Computed values

polar orthorhombic (Pca21) ZrO2 with Sc on 6.25% of the cation sites and V on 6.25% of the cation sites, stress-free, one quasi-random Zr28Sc2V2O64 cell, uniform polarization reversal with the polar and spacer layers swapping roles
functional: DFT (LDA)
remark: not checked against measurements
polarization reversal barrier: 16.9 meV per formula unit
relative energy of the reversed state (initial state = 0, dopants not redistributed): -3.2 meV per formula unit
spontaneous polarisation along c, taken as half the switched charge: 48.5 μC/cm²

wurtzite Al0.67Sc0.33N with Ca on 8.33% of the cation sites and Hf on 8.33% of the cation sites, stress-free, one quasi-random Al24Sc16Hf4Ca4N48 cell, uniform polarization reversal through the layered hexagonal structure
functional: HSE06 on r2SCAN+rVV10 geometries
remark: not checked against measurements
polarization reversal barrier: 52.5 meV per formula unit

ZrO2 (orthorhombic, Pca21, polar) with 1.56% of the anions replaced by S, zero stress, Zr32O63S supercell, homogeneous switching via Pbcm with O atoms crossing the cation planes
functional: DFT-PBEsol
remark: not checked against measurements
polarization reversal barrier: 117.9 meV per formula unit
relative energy of the reversed state (initial state = 0, dopants not redistributed): 0.1 meV per formula unit
spontaneous polarisation along c, taken as half the switched charge: 63.0 μC/cm²

polar Pca2₁ phase of Hf0.5Zr0.5O2 with 6.25 cat.% Er and compensating vacancies on 1.56% of O sites, (111) layer under equibiaxial strain of +2%, one Hf15Zr15Er2O63 special quasi-random cell, domain-wall-free switching with interchange of spacer and polar sublayers
functional: DFT (LDA)
remark: not checked against measurements
polarization reversal barrier: 25.2 meV per formula unit
relative energy of the reversed state (initial state = 0, dopants not redistributed): 10.6 meV per formula unit
spontaneous polarisation along c, taken as half the switched charge: 45.8 μC/cm²

polar Pca2₁ ZrO2 with cation-site fractions of 6.25% Zn and 6.25% Mo, no applied stress, Zr28Zn2Mo2O64 quasirandom supercell (one configuration), homogeneous reversal via polar-spacer layer interchange
functional: DFT (LDA)
remark: not checked against measurements
polarization reversal barrier: 41.0 meV per formula unit
relative energy of the reversed state (initial state = 0, dopants not redistributed): 8.1 meV per formula unit
spontaneous polarisation along c, taken as half the switched charge: 55.9 μC/cm²

polar Pca2₁ phase of Hf0.75Zr0.25O2 with 6.25 cat.% La and compensating vacancies on 1.56% of O sites, fully relaxed, one Hf23Zr7La2O63 SQS, uniform switching through the tetragonal P4_2/nmc structure
functional: DFT-r2SCAN
remark: not checked against measurements; the tetragonal structure is distorted
polarization reversal barrier: 57.4 meV per formula unit
relative energy of the reversed state (initial state = 0, dopants not redistributed): 44.5 meV per formula unit
spontaneous polarisation along c, taken as half the switched charge: 45.9 μC/cm²

polar Pca2₁ phase of Hf0.5Zr0.5O2 with 3.12 cat.% Be and compensating vacancies on 1.56% of O sites, biaxially strained (-2%) (111) film, single Zr16Hf15BeO63 SQS, coherent polarization reversal through the tetragonal structure
functional: r2SCAN+rVV10
remark: not checked against measurements; the tetragonal structure is distorted
polarization reversal barrier: 36.8 meV per formula unit
relative energy of the reversed state (initial state = 0, dopants not redistributed): 19.0 meV per formula unit
spontaneous polarisation along c, taken as half the switched charge: 45.7 μC/cm²
OOP spontaneous polarization: 27.3 μC/cm²

wurtzite AlN co-doped with B (4.17% of cation sites) and Y (4.17% of cation sites), zero pressure, single Al44B2Y2N48 SQS realization, uniform (no nucleation or domain walls) switching through the layered hexagonal structure
functional: DFT-r2SCAN
remark: not checked against measurements
polarization reversal barrier: 270.4 meV per formula unit
relative energy of the reversed state (initial state = 0, dopants not redistributed): -7.7 meV per formula unit

polar Pca2₁ phase of HfO2 with 3.12 cat.% Be and compensating vacancies on 1.56% of O sites, biaxially strained (0%) (111) film, single Hf31BeO63 SQS, coherent polarization reversal through the tetragonal structure
functional: DFT-r2SCAN
remark: not checked against measurements; the tetragonal structure is distorted
polarization reversal barrier: 56.9 meV per formula unit
relative energy of the reversed state (initial state = 0, dopants not redistributed): 6.0 meV per formula unit
spontaneous polarisation along c, taken as half the switched charge: 48.2 μC/cm²

polar Pca2₁ phase of HfO2 with 6.25 cat.% Ba and compensating vacancies on 3.12% of O sites, biaxially strained (+2%) (111) film, single Hf30Ba2O62 SQS, coherent polarization reversal, O-crossing path through Pbcm (cation planes traversed)
functional: HSE06 on r2SCAN+rVV10 geometries
remark: not checked against measurements
polarization reversal barrier: 167.9 meV per formula unit

P-doped wurtzite AlN (4.17% anion substitution), stress-free conditions, Al48P2N46 computational cell, concerted polarization reversal of the whole cell via the layered hexagonal geometry
functional: DFT-r2SCAN
remark: not checked against measurements
polarization reversal barrier: 300.7 meV per formula unit
relative energy of the reversed state (initial state = 0, dopants not redistributed): 0.0 meV per formula unit
spontaneous polarisation along c, taken as half the switched charge: 130.5 μC/cm²

polar orthorhombic (Pca21) ZrO2 with Be on 3.12% of the cation sites and compensating vacancies on 1.56% of the O sites, (111) film at -2% biaxial strain, one quasi-random Zr31BeO63 cell, lowest unconstrained path found for polarization reversal in 32 formula units
functional: r2SCAN+rVV10
remark: not checked against measurements; the path passes a structure below both polar states
polarization reversal barrier: 19.3 meV per formula unit